Task: estimate the DFT-r2SCAN result for Mg23Ga6 (Fm-3m).
Answer: real part of the dielectric function at 633 nm -25 and imaginary part of the dielectric function at 633 nm 25

Task: estimate the r2SCAN+rVV10 result for InBi (indium bismuthide) (P6_3/m).
Answer: real part of the dielectric function at 633 nm -20 and imaginary part of the dielectric function at 633 nm 31

Q: What does DFT-r2SCAN give for Y3PdCu3 (Imm2)?
A: The real part of the dielectric function at 633 nm is -10 and the imaginary part of the dielectric function at 633 nm is 10.

Task: estimate the DFT-r2SCAN result for SrIn6Sn2 (P-3m1).
Answer: real part of the dielectric function at 633 nm -32 and imaginary part of the dielectric function at 633 nm 28

Q: What does DFT-r2SCAN give for Ti2Pd3Au2 (C2/m)?
A: The real part of the dielectric function at 633 nm is 6.8 and the imaginary part of the dielectric function at 633 nm is 24.

Task: estimate the r2SCAN+rVV10 result for La6BiP2Se3 (C2/m).
Answer: real part of the dielectric function at 633 nm 6.3 and imaginary part of the dielectric function at 633 nm 2.7

Task: estimate the DFT-r2SCAN result for BaCaCuGe2Si (Fmmm).
Answer: real part of the dielectric function at 633 nm 11 and imaginary part of the dielectric function at 633 nm 17

Q: What does DFT-r2SCAN give for LuRh2 Laves phase?
A: The real part of the dielectric function at 633 nm is -13 and the imaginary part of the dielectric function at 633 nm is 26.